Computed values

We ran HSE06@PBE on α-magnesium dichloride (biaxially strained by +2% in the (0001) plane) and found that its calculated direct gap Eg,dir is 6.668 eV. Experiment gives unstrained MgCl2 (R-3m) a band gap of 9.2 eV.

When Zr3TiO8 (space group P-43m) is calculated with GW (G0W0@PBEsol), the calculated direct gap Eg,dir is 5.343 eV.

We ran HSE06@PBE on SrPbZr2O6 (space group P4/mmm) (lattice fixed to that of SrCaZr2O6) and found that its calculated direct gap Eg,dir is 4.568 eV.

When MgGeSb2 (space group Pna2_1) (biaxially strained by +0.5% in the (001) plane) is calculated with r²SCANh, the calculated direct gap Eg,dir is 1.234 eV.